DFT results

tetragonal NiNb4As [P4/mcc] by r2SCAN meta-GGA => unscreened Drude plasma energy 2.53 eV, lowest of the three principal unscreened plasma energies 2.01 eV, energy of the lowest-lying plasmon 20.04 eV, solar absorptivity of the opaque material 39 %, visible transmittance T_vis at a film thickness of 10 nm 15 %, hyperbolic bandwidth 0.00 eV
trigonal CoMnAs2 [P-3m1] by r2SCAN meta-GGA => unscreened Drude plasma energy 4.85 eV, lowest of the three principal unscreened plasma energies 4.29 eV, energy of the lowest-lying plasmon 19.49 eV, quasi-static Q_LSPR (−ε1/ε2) at 633 nm 0.05, solar absorptivity of the opaque material 43 %, visible transmittance T_vis at a film thickness of 10 nm 26 %
tetragonal AlZn3Sr2Ge4 [P-4m2] by r2SCAN meta-GGA => unscreened Drude plasma energy 4.95 eV, lowest of the three principal unscreened plasma energies 0.83 eV, energy of the lowest-lying plasmon 13.75 eV, solar absorptivity of the opaque material 43 %, visible transmittance T_vis at a film thickness of 10 nm 20 %, hyperbolic bandwidth 0.89 eV
orthorhombic Zn5Pd6Si [Immm] by r2SCAN meta-GGA => unscreened Drude plasma energy 6.00 eV, lowest of the three principal unscreened plasma energies 5.05 eV, energy of the lowest-lying plasmon 14.91 eV, quasi-static Q_LSPR (−ε1/ε2) at 633 nm 0.94, solar absorptivity of the opaque material 32 %, visible transmittance T_vis at a film thickness of 10 nm 45 %
Ti2PdN [R3m] by r2SCAN meta-GGA => unscreened Drude plasma energy 3.34 eV, lowest of the three principal unscreened plasma energies 2.09 eV, energy of the lowest-lying plasmon 12.67 eV, quasi-static Q_LSPR (−ε1/ε2) at 633 nm 0.11, solar absorptivity of the opaque material 41 %, visible transmittance T_vis at a film thickness of 10 nm 26 %
tetragonal Pd2RhMo [P4mm] by r2SCAN meta-GGA => unscreened Drude plasma energy 6.74 eV, lowest of the three principal unscreened plasma energies 4.71 eV, energy of the lowest-lying plasmon 9.45 eV, quasi-static Q_LSPR (−ε1/ε2) at 633 nm 0.33, solar absorptivity of the opaque material 28 %, visible transmittance T_vis at a film thickness of 10 nm 12 %
YAl2Sn2 [Cmcm] by r2SCAN meta-GGA => unscreened Drude plasma energy 5.08 eV, lowest of the three principal unscreened plasma energies 4.31 eV, energy of the lowest-lying plasmon 14.47 eV, quasi-static Q_LSPR (−ε1/ε2) at 633 nm 0.69, solar absorptivity of the opaque material 25 %, visible transmittance T_vis at a film thickness of 10 nm 14 %
Ti2Sn [I4/mmm] by r2SCAN meta-GGA => unscreened Drude plasma energy 2.38 eV, energy of the lowest-lying plasmon 16.88 eV, solar absorptivity of the opaque material 45 %, visible transmittance T_vis at a film thickness of 10 nm 24 %, average interband ε₂ between 800 and 2500 nm 37
hexagonal AlNb4C2As [P-6m2] by r2SCAN meta-GGA => unscreened Drude plasma energy 4.20 eV, lowest of the three principal unscreened plasma energies 2.11 eV, energy of the lowest-lying plasmon 21.12 eV, solar absorptivity of the opaque material 45 %, visible transmittance T_vis at a film thickness of 10 nm 22 %, hyperbolic bandwidth 0.26 eV
Y3PdTe2 [C2/m] by r2SCAN+rVV10 => unscreened Drude plasma energy 2.01 eV, lowest of the three principal unscreened plasma energies 1.85 eV, energy of the lowest-lying plasmon 14.38 eV, solar absorptivity of the opaque material 59 %, visible transmittance T_vis at a film thickness of 10 nm 55 %, hyperbolic bandwidth 0.00 eV
monoclinic AlAg5 [P2/m] by r2SCAN meta-GGA => unscreened Drude plasma energy 7.51 eV, lowest of the three principal unscreened plasma energies 7.12 eV, quasi-static Q_LSPR (−ε1/ε2) at 633 nm 2.3, solar absorptivity of the opaque material 19 %, visible transmittance T_vis at a film thickness of 10 nm 38 %, hyperbolic bandwidth 0.00 eV
orthorhombic Bi3Ir2Mg8 [Cmmm] by r2SCAN meta-GGA => unscreened Drude plasma energy 3.33 eV, lowest of the three principal unscreened plasma energies 2.20 eV, energy of the lowest-lying plasmon 13.27 eV, quasi-static Q_LSPR (−ε1/ε2) at 633 nm 0.24, solar absorptivity of the opaque material 42 %, visible transmittance T_vis at a film thickness of 10 nm 29 %
tetragonal Tl3CdNa4 [P-4m2] by r2SCAN meta-GGA => unscreened Drude plasma energy 3.57 eV, lowest of the three principal unscreened plasma energies 3.41 eV, energy of the lowest-lying plasmon 9.05 eV, quasi-static Q_LSPR (−ε1/ε2) at 633 nm 0.37, solar absorptivity of the opaque material 37 %, visible transmittance T_vis at a film thickness of 10 nm 17 %
cubic InRhNiHf [F-43m] by r2SCAN meta-GGA => unscreened Drude plasma energy 3.14 eV, lowest of the three principal unscreened plasma energies 2.98 eV, energy of the lowest-lying plasmon 13.78 eV, solar absorptivity of the opaque material 47 %, visible transmittance T_vis at a film thickness of 10 nm 33 %, average interband ε₂ between 800 and 2500 nm 31
orthorhombic Ga4CaSr2 [Immm] by r2SCAN meta-GGA => unscreened Drude plasma energy 2.83 eV, lowest of the three principal unscreened plasma energies 1.95 eV, energy of the lowest-lying plasmon 11.71 eV, quasi-static Q_LSPR (−ε1/ε2) at 633 nm 0.13, solar absorptivity of the opaque material 51 %, visible transmittance T_vis at a film thickness of 10 nm 32 %
cubic ZnMgLaCa [F-43m] by r2SCAN meta-GGA => unscreened Drude plasma energy 3.90 eV, energy of the lowest-lying plasmon 10.79 eV, quasi-static Q_LSPR (−ε1/ε2) at 633 nm 0.23, solar absorptivity of the opaque material 40 %, visible transmittance T_vis at a film thickness of 10 nm 27 %, average interband ε₂ between 800 and 2500 nm 26